Crystal	Space group	System	experiment	Functional	Remark	Result
In2CO	P-6m2	-	-	SevenNet-l3i5 (machine-learned potential)	-	lowest optical phonon at the zone centre (negative if imaginary) 109.7 cm⁻¹
Mg2SiO4	P-3m1	+2% uniaxial strain along [0001]	-	PBEsol	-	mean transverse strain -0.466 %
Pd3Li2SO8	R-3m	-	-	SevenNet-l3i5 (machine-learned potential)	-	volume 11.6 Å³/atom
PtPdSe4	P2/m	-	-	PET-OMat-S (machine-learned potential)	doubtful: it includes the strain energy of another functional's geometry	energy of formation -0.34 eV/atom
Mn2RbCsO3	Pnma	-	-	PBE+U	-	calculated gap between filled and empty bands at the mesh's k-points, which can be wider than the band gap (0 if under 0.1 eV) 0.68 eV
TiHfSrBaO6	Cm	-	-	PBEsol	-	calculated smallest direct gap 2.444 eV
zinc-blende aluminium phosphide	F-43m	uniaxial [110] strain of -1.5%	unstrained AlP (zincblende, F-43m): zone-centre TO phonon 54.5 meV, or 440 cm⁻¹	LDA	without LO-TO splitting	top optical phonon 450 cm-1
Ruddlesden-Popper Sr2ZrO4	I4/mmm	-4.5% biaxial strain in the (001) plane	-	GW (G₀W₀@PBE)	-	calculated smallest direct gap 5.564 eV
MnFe2Ni2	P4/mmm	-	-	MEAM (force field)	-	lowest optical phonon at the zone centre (negative if imaginary) 48.75 cm⁻¹
MgKAs	P4/nmm	(100)-plane biaxial strain: +3%	-	PET-OMAD-S (machine-learned potential)	-	lowest optical phonon at the zone centre (negative if imaginary) 89.75 cm⁻¹
indium monosulfide	C2/m	+3% biaxial strain in (010), no Poisson relaxation	-	CHGNet 0.3.0+D3(BJ) (machine-learned potential)	doubtful: it relaxed to a cell whose proportions differ from the given one's by over 8%	energy relative to the unstrained cell 2.353 meV/atom; mean in-plane stress, positive in tension 0.578 GPa
Zn3HgSe4	Cm	-	-	LDA	-	mean electron mass 0.04 m_e